DFT results

1. Nb₂O₅ (amorphous), reaction Nb-O + HBr → Nb-Br + H-O of one molecule with one Nb-O bond, site selected as typical, Nb–O distance 2.01 Å, first shell of 5 O for the attacked Nb and 2 Nb for the leaving O, Nb–O–Nb = 141°: rev-vdW-DF2 on r²SCAN+rVV10 geometries (remark: the same calculation in r2SCAN+rVV10 missed its lab check on reaction energies; a learned potential made the glass; other bonds change too; the search is unsure in glasses with a metal; the molecule splits at another bond first; the attacked bond doesn't fully break) product-state energy with the free molecule plus empty glass as the zero of energy (negative = more stable) -0.05 eV
2. oxygen vacancy (V_O) in amorphous indium gallium oxide with In:Ga = 1:1, averaged across sites: hybrid DFT (HSE06) (remark: a learned potential made the glass; not checked against measurements; the RPA puts such levels lower in energy; some of its traps are shallow in r2SCAN, and may ionise in a larger cell) trap depth Ec − Et (+2/0) -0.30 eV
3. cubic nickel silicide Ni₃Si (space group #221), one Ar atom captured by the Ni monovacancy, Ar coordination: 11 Ni + 1 Si, one Si atom shifted from Si site to Ni site: DFT (r2SCAN) smallest ħω of the three localized Ar modes in a rigid host lattice 24 meV, Ar LVM energy (middle of 3 modes, fixed host) 25 meV, highest vibrational mode energy ħω of Ar (host atoms fixed) 31 meV
4. perovskite CaTiO3 with 1 Zn for Ti and 2 Nb for Ti in 8 formula units, lowest arrangement found, stress-free, space group P1, pseudocubic axes a ≤ b ≤ c, single domain at 0 K and fixed strain: DFT (PBEsol) (remark: the same calculation in r2SCAN+rVV10 missed its lab check; the cell is polar, so this may be a frozen ferroelectric's response; r2SCAN+rVV10 overestimates undoped CaTiO3's permittivity) effective k value along b over ±1 MV/cm 157, induced polarisation along the b axis at 1 MV/cm, in the stiffer sense 12.26 μC cm⁻², volumetric capacitive energy density at 1 MV cm⁻¹ along b, for the field sign giving the smaller induced polarization 4.66 J/cm³, b-axis polarisation at 1 MV/cm relative to zero field (softer sense) 15.36 μC cm⁻², b-axis energy storage density (ESD) at 1 MV/cm in the softer sense 4.33 J/cm³
5. TiO₂/ZrO₂ superlattice (anatase structure, (100) orientation), 2 and 2 cation planes in turn, stress-free, space group Pc, the ideal anatase cell's axes: DFT-LDA (remark: not checked against measurements; its symmetry isn't settled) lattice parameter along the a axis 3.833 Å, b 3.880 Å, lattice parameter c 10.113 Å, V per formula unit 37.61 Å^3, maximum deviation from 90° of the angles between lattice vectors 0.1 deg
6. *CH₃CHCHC → *CH₂CHCHC + *H over Pt(111): r²SCAN+rVV10//rev-vdW-DF2 (remark: the same calculation in rev-vdW-DF2 missed its lab check; the barrier may be too low, as DFT didn't follow the whole path) transition-state energy relative to the adsorbed reactant 0.83 eV
7. zinc oxide ZnO, In–Li defect pair (In_Zn–Li_Zn), most favourable atomic arrangement for each defect charge: DD-r²SCAN (remark: not checked against measurements) Ω_rel at q = 0 3.2 Å^3, strain derivative of the formation energy in charge state 0 under tensile biaxial strain in the (001) plane -66 meV/%, strain derivative of the defect formation energy for uniaxial stress along [100] (tensile strain positive), charge state 0, minimum over defect orientations -19 meV/%, highest slope of formation energy vs. tensile strain among defect orientations, uniaxial stress along [100], charge 0 -16 meV/%
8. (CH₃)₂NNH₂(a) → CH₃N(CH₂)NH₂(a) + H(a) on Ru(0001) precovered with 1.3 1,5-COD/nm², 1.59 nm² cell, cod: 1,5-cyclooctadiene: harmonic transition-state theory on RPBE//rev-vdW-DF2 (remark: may be too fast, as any rise to the separated fragments isn't counted) lg(k_fwd/s⁻¹) at 200 °C 6.2, lg(k_fwd/s⁻¹) at 300 °C 7.3, lg(k_fwd/s⁻¹) at 400 °C 8.1
9. cyclo[CCH(O)CH2CH2CCHCH2CH2] adsorbed on Rh(100): rev-vdW-DF2 (remark: this method missed its lab check; some starts fell apart, so it may be short-lived) E_f [H₂O(g)/CH₄(g)/H₂(g) reference] 6.47 eV
10. Si₀.₅Ge₀.₅(100) with OH on each dimer's Si and H on its Ge, alternating sides along the row, recoil ejection of GeH from the surface, simulated at 0 K in a 1.22 nm² cell, one trajectory: GeH (3 Ge-Si bonds to the surface, Ge 2.14 Å below the highest atom) kicked as a whole along the outward normal with 8.597 eV, the departing fragment being the kicked atoms plus any ligands held on them, less any that have broken away: r²SCAN molecular dynamics total on-site magnetic moment of the departing fragment's atoms at 11.8 fs 0.00 μ_B, total on-site magnetic moment of the departing fragment's atoms at 23.8 fs 0.00 μ_B, total on-site magnetic moment of the departing fragment's atoms at 37.3 fs 0.00 μ_B, total on-site magnetic moment of the departing fragment's atoms at 56.15 fs 0.00 μ_B, total on-site magnetic moment of the departing fragment's atoms at 81.43 fs 0.00 μ_B, total on-site magnetic moment of the departing fragment's atoms at 112.32 fs 0.69 μ_B
11. a 5-atom Sb cluster on bare β-Si3N4(0001), lowest form found, unreacted with the surface: rev-vdW-DF2 (remark: the same calculation in r2SCAN+rVV10 missed its lab check; the surface is metastable, as it has a lower form) energy gain per atom on clustering of isolated adatoms (positive if clustering is favorable) 0.64 eV, binding energy of one atom to the rest of the adsorbed cluster, relative to an isolated adatom (positive if bound) -0.44 eV, E_bind per atom, free-atom reference (positive = stable) 3.78 eV
12. clean, distorted cubic TaN(100) surface, O atom (bonded to C; one of 2 alike) of intact adsorbed W(CO)6, surface concentration Γ = 0.65 nm⁻²: r²SCAN on r²SCAN+rVV10 geometries (remark: the thin slab distorts; the surface is metastable, as it has a lower form; a lower magnetic state wasn't used) ground-state QTAIM charge of O -1.14 e
13. a-InGaZnO (In:Ga:Zn = 3:2:1), O atom (bonded to 2 In, 1 Ga and 1 Zn; 3.66 Å from the defect) at an O vacancy with two H 2.1 and 4.1 Å away (charge +2; as one H on metal and a hydroxyl; the missing O was bonded to 1 In and 2 Ga; the metals nearest to the vacant site are Ga at 2.4 Å, In at 2.5 Å, Ga at 2.6 Å, In at 3.2 Å and In at 3.3 Å): DFT (r2SCAN) (remark: such values missed their lab check; a learned potential made the glass) C_Q(¹⁷O) 2.90 MHz, electric-field-gradient (EFG) asymmetry η 0.59
14. a-In₂O₃, metal with a share of the trapped electrons at interstitial H (charge -1; with two electrons trapped on metals): r²SCAN ΔSCF (remark: not checked against measurements; a learned potential made the glass; without the cell's charged background, about 0.2 eV higher per unit of positive charge; most sites may ionize in a larger cell; some sites aren't minima in HSE06; most sites include a lasting rearrangement of the glass; most sites are probably less stable than at charge +1) In 3d BE shift vs. the defect-free film's In mean (average of 63 In sites) -0.28 eV, minimum In 3d core-level shift (CLS) across 63 In sites, referenced to the mean In binding energy in the defect-free film -0.79 eV, Eb(In 3d, highest of 63 In sites) − Eb(In 3d, defect-free film mean) 0.19 eV, In 3d BE shift vs. the defect-free film's In mean (average of the 10 sites with 3 O as bonded neighbors) -0.17 eV, In 3d BE shift vs. the defect-free film's In mean (average of the 41 sites with 4 O as bonded neighbors) -0.29 eV, In 3d BE shift vs. the defect-free film's In mean (average of the 12 sites with 5 O as bonded neighbors) -0.32 eV
15. near-interface interstitial O atom in the Al₂SiO₅-on-GaN(0001) stack, 5.4 Å into the GaN from interface 2, the N face, (000-1), of GaN against Al2SiO5, bonded to 4 Ga at charge +2, bonded to 3 Ga at charge -2: TASK (remark: one site in one model; a metastable level in HSE06; the same calculation in HSE06 missed its lab check) (0/-1) charge transition level above the VBM of GaN 2.90 eV, (-1/-2) charge transition level above the VBM of GaN 1.68 eV
16. monoclinic HfO₂, In–Zr defect pair (In_Hf–Zr_Hf), charge 0, spin 1/2, about C1 symmetry, nucleus: Hf with 7 O at 2.07 to 2.18 Å, 2.07 Å from the atom with the most spin: PBEsol on HSE06 geometries (remark: the isotropic part lacks core polarization) ¹⁷⁷Hf Fermi contact hyperfine interaction -16.8 MHz, axial part (A∥ − A_iso)/2 of the ¹⁷⁷Hf hyperfine tensor 0.49 MHz
17. α-cristobalite SiO₂(101) with 4.9 single Si-OH groups per nm², reaction O-Fe(iPr-amd)* + H2 → O-FeH* + HiPr-amd (co-reactant's ligand exchange; following O-H* + Fe(iPr-amd)2 → O-Fe(iPr-amd)* + HiPr-amd; the grafted Fe is bonded to one O and one OH of the surface; iPr-amd = N,N'-diisopropylacetamidinato), 1.63 nm² supercell: r²SCAN+rVV10 ZPE(TS) − ZPE(adsorbed state) 0.04 eV, zero-point vibrational energy (ZPVE) correction to the TS energy, relative to the separated reactants 0.10 eV, ZPE correction to the adsorption energy of the unreacted adsorbed state 0.06 eV, zero-point correction to ΔE_rxn, from the separated reactants to the separated products 0.22 eV
18. fully CH₃-functionalized Si(111), one CH₃ per top-layer atom, surface Si atom (bonded to 3 Si, and to C of the adsorbate; 1.9 Å below the adsorbate-free surface's top heavy atom) beside reacted C2H4 (turned into C3H7 (with CH3 from the slab, on Si)), surface concentration Γ = 0.87 nm⁻²: r²SCAN on r²SCAN+rVV10 geometries (remark: other products may be lower) ground-state QTAIM charge of Si 0.74 e, q_Bader(Si) with the core hole (hole charge included) -0.79 e
19. V_N near the Al₀.₂₅Ga₀.₇₅N/GaN(0001) interface, with the Al₀.₂₅Ga₀.₇₅N pseudomorphic, 1.6 Å into the GaN from interface 1, the Ga face, (0001), of GaN against Al0.25Ga0.75N, total charge +2, reaction: H in the N vacancy → the vacancy + H on a nearby anion: DFT (r2SCAN) (remark: one path at one site in one model; not checked against measurements) activation energy of the forward reaction 2.28 eV, reverse activation energy 0.88 eV, energy of the final state relative to the initial state 1.40 eV
20. reactant complex (RC) of the protolysis WOCl₄(g) + CH₃SH(g) → WO(CH₃S)Cl₃(g) + HCl(g), spin-zero state: PBE0-D3(BJ)//ωB97X-D3(BJ) (remark: not checked against measurements) H − H(separated reactants) at 298 K -58.6 kJ mol⁻¹
21. single F atom adsorbed on a free-standing 2H-MoS₂ monolayer at +4% biaxial strain: dielectric-dependent range-separated hybrid r²SCAN (remark: a shallow level, mostly set by the cell's size; such values missed their lab check) trap level Et − Ev (+1/0) 1.01 eV, trap depth Ec − Et (+1/0) 0.75 eV, vacuum-aligned ε(+1/0) -5.36 eV
22. a-InGaZnO (In:Ga:Zn = 1:2:1), O atom (bonded to 1 In and 2 Ga at 1.81 to 2.13 Å), quenched sample no. 7, free of defects: LAK on r²SCAN geometries (remark: such values missed their lab check; a learned potential made the glass) C_Q(¹⁷O) 5.55 MHz
23. Si₄O₅N₂-covered Si(001), added F atom (bonded to 1 Si at 1.66 Å; 0.6 Å into the Si from the interface) at a regular Si-Si bond with added F (charge +1; 0.9 Å into the Si from the interface) in a stack: PBEsol ΔSCF on HSE06 geometries (remark: atoms' shifts narrowly missed their lab check; one small model of the interface) F 1s peak position in binding energy (zero at the Si VBM, one-point experimental calibration) 686.58 eV
24. Ge(110) covered by 1 ML H (one per top Ge atom), etch step Br2(g) → Br (held as an anion, near the surface but with no covalent bond to it) + Br (on the site's own Ge and its neighbour Ge), with the surface's Ge-Ge parted (the first reaction of Br2 near the Ge-Ge back bond of (*Ge)(*GeH)2GeBr), 1.36 nm² supercell: r²SCAN+rVV10 ΔE_ZPE for the barrier measured from the adsorbed state 0.00 eV, ZPE correction to ETS (referenced to separated reactants) 0.02 eV, ZPE correction to the adsorption energy before reaction 0.01 eV, reaction ZPE change, ΔZPE_rxn (product minus separated reactants) 0.02 eV
25. substitutional C on an Si site at the coincidence interface between Pnma NiSi(010) and Ta-terminated WC-type TaN(0001), solute coverage 1 atom per 1.42 nm², 5:19 coincidence cell, 7.4° rotation, TaN strained 3.5% and -3%: RPBE (remark: not checked against measurements; an idealized interface, with no sites tried inside the TaN; the solute relaxes over 1 Å off that site) min E_seg vs. substitutional solute in bulk NiSi (E_seg < 0: segregation favored) -2.43 eV
26. gallium nitride GaN, Ir interstitial (Irᵢ), charge +3, atom: Ga with 4 N at 1.81 to 2.10 Å and 1 Ir at 2.33 Å, 2.3 Å from the defect: r²SCAN ΔSCF (remark: such values missed their lab check, which had only other elements) Ga 2p core-level shift relative to the perfect crystal 1.99 eV, Ga 2p BE shift due to initial-state effects, relative to the perfect lattice 2.14 eV, screening contribution to the Ga 2p binding-energy shift with respect to the pristine crystal -0.15 eV
27. amorphous In-Zn-O with In:Zn = 1:2, Zn atom (bonded to 4 O and 1 H; to 4 O without the defect; 1.96 Å from the defect) at interstitial H (charge -1; as H on metal; nearest metals Zn at 1.7 Å, Zn at 2.0 Å, In at 2.0 Å, In at 2.8 Å and Zn at 3.3 Å): DFT (r2SCAN) (remark: not checked against measurements; a learned potential made the glass; it may ionize in a larger cell; usually not the lowest form at this charge; without the cell's charged background, about 0.2 eV higher per unit of positive charge; with the core hole its sign may differ) Zn 1s binding energy shift without final-state effects, relative to the Zn average in the defect-free film -0.55 eV, Zn 1s BE shift (initial state only, same atom, defective minus pristine) -0.20 eV
28. Si–Si oxidation in SiF₃–Si(OH)₃ (Si cluster model) by CH3COOOH(aq), explicit solvation by 3 extra waters, 1 molar etchant, oxidation in more than one elementary step: ωB97M-V/C-PCM//B3LYP-D4 (remark: this method missed its lab check; the change with temperature is unreliable) log10 of the Eyring rate constant per bond (s⁻¹) at 80 °C and 1 M etchant 4.5
29. lone Ti adatom on 3% biaxially compressed Cu(111): DFT (PBEsol) (remark: not checked against measurements) Ed (hopping, easiest direction) 0.005 eV
30. hexagonal Ti (space group #194), free-standing (0001) slab, 1.39 nm thick,, 6-layer slab at 300 K, current in the [11̄00] direction: DFT (r2SCAN) (remark: not checked against measurements; magnetic here, unlike the bulk, perhaps spuriously; functionals differ widely on its moments) G_ball/W (ΔEF = -0.2 eV) 7.92 G₀/nm, G_ball/W (ΔEF = -0.1 eV) 8.81 G₀/nm, G_ball/W (ΔEF = +0.1 eV) 11.6 G₀/nm, G_ball/W (ΔEF = +0.2 eV) 15.4 G₀/nm
31. SiH₄ on (131)-oriented C54 TiSi₂ with a mixed Si/Ti terminating layer (crystal axes chosen so that a < b < c): detailed balance with unit sticking on rev-vdW-DF2 (remark: this method missed its lab check on binding energies; some starts fell apart, so it may be short-lived) log10 of the rate constant for desorption in s⁻¹ at 200 °C 4.5, log10 of the rate constant for desorption in s⁻¹ at 300 °C 6.4, log10 of the rate constant for desorption in s⁻¹ at 400 °C 7.8
32. the second intermediate in the aqueous cleavage of the Si-O bond of Si(OH)3-OGe(OH)3 (a cluster model of SiGe's oxide) by HF with H3PO4, 3 further explicit waters, etchant at 1 mol/L, its parts already together, associative path; at this point: adduct: B3LYP-D4/C-PCM distance between the central Si and the leaving O 1.923 Å, Si-F bond length (entering group) 1.677 Å, angle between the newly bound group and the leaving group at the reaction center 179 deg